Calculated properties

- gaseous MgCl(OEt), name: chloro(ethoxo)magnesium: r2SCAN-D4//ωB97X-D3(BJ) (remark: not checked against measurements) vertical IE 9.32 eV, adiabatic IP 9.00 eV, vertical electron affinity (VEA) 0.29 eV, adiabatic electron affinity (EA_a) 0.85 eV, vertical detachment energy (VDE) of the anion 1.72 eV
- amorphous Si3N4 with 4.3 NH2 and 4.3 NH per nm², reaction NH2* + ethanedithiol → C2H5S2* + NH3 (ethanedithiol = 1,2-ethanedithiol), 1.16 nm² cell: r2SCAN+rVV10 (remark: one patch of a glass that a learned potential made; the saddle covers only part of the step; the slab has a lower form) q_Bader of the reacting Si atom at the transition state 3.09 e, q_Bader of the reacting N atom at the transition state -1.41 e, q_Bader of the reacting S atom at the transition state -0.58 e, q_Bader of the reacting H atom at the transition state 0.43 e
- intermediate in the gas-phase ligand-exchange reaction TaF₅ + Al(CH₃)₂Cl → TaClF₄ + Al(CH₃)₂F, singlet, with both the old and the new bonds: ωB97X-D3(BJ) length of the Ta–F bond that is cleaved in the reaction 2.06 Å, Mayer bond order of the Ta–F bond broken in the reaction 0.50, length of the Al–Cl bond that is cleaved in the reaction 2.33 Å, Mayer bond order of the Al–Cl bond broken in the reaction 0.54, Ta–Cl distance (bond formed in the reaction) 2.51 Å, Mayer bond index of the Ta-Cl bond that the reaction creates 0.63
- isolated neutral Al–Re atom pair, lowest electronic state found, relative to the separate atoms: scalar-relativistic ωB97M-V (remark: not checked against measurements; lacks spin-orbit coupling, which matters here) potential energy of interaction with the atoms 1.5 Å apart 13.06 eV, potential energy of interaction with the atoms 1.6 Å apart 8.136 eV, potential energy of interaction with the atoms 1.8 Å apart 2.589 eV, potential energy of interaction with the atoms 2 Å apart 0.235 eV, potential energy of interaction with the atoms 2.2 Å apart -0.627 eV
- AlN(0001) with 3 NH₂ + 1 NH₃ per four top-layer Al atoms, one on each, etch step *Al + *NH2 + HF(g) → *Al-F + NH3(g) (HF turning NH2 into NH3), 1.00 nm² cell: RPBE//r2SCAN+rVV10 (remark: not checked against measurements; the polar slab has an unscreened field) ΔE_rxn with reactants and products at infinite separation -1.89 eV, energy of the separated products relative to the separated reactants for the best site found -1.95 eV, adsorbed product complex energy with respect to the isolated reactants 0.40 eV
- monoclinic ZrO₂ in P2₁/c, vacancy on the O sublattice (VO), in its lowest form at each charge: HSE (remark: its two charges lie on unlike sites or axes; not checked against measurements) transition level ε(1+/0) measured from the VBM 4.06 eV, dε(+1/0)/dP, referenced to the VBM 3 meV/GPa, ∂(E_CBM − ε(+1/0))/∂P -6 meV/GPa
- bare W(110), reaction [C4H12NSi]* + Mo(NMe2)4 → NMe2* + [C4H12NSi]Mo(NMe2)3* (Mo(NMe2)4 = tetrakis(dimethylamido)molybdenum) at a full inhibitor layer of bis(dimethylamino)dimethylsilane (bound by SiMe2(NMe2)2 → SiC4H12N* + C2H6N*; 1.3 per nm²), 1.48 nm² cell, gas at 10 Pa: transition-state theory on optB88-vdW//r2SCAN+rVV10 (remark: not checked against measurements; from a constrained structure, not a true saddle; the final products' energy is unknown; with estimated vibrations) log10 of the net rate per site in s⁻¹ at 150 °C, ignoring competing reactions -42.5, log10 of the net rate per site in s⁻¹ at 250 °C, ignoring competing reactions -35.6, log10 of the net rate per site in s⁻¹ at 350 °C, ignoring competing reactions -30.8
- Bi-doped tetragonal (P42/nmc) ZrO₂ with Bi on 6.25% of cation sites and compensating vacancies on 1.56% of O sites, stress-free, one quasi-random Zr30Bi2O63 cell: LDA (remark: not checked against measurements) tr(ε_∞)/3 5.71